When Au₇Cd₂Ag [Cm] is calculated with vdW-DF (remark: doubtful: it includes the strain energy of another functional's geometry), the energy of mixing from Au7Ag3 and Au7Cd3 in the C2/m structure is -7.453 meV/atom.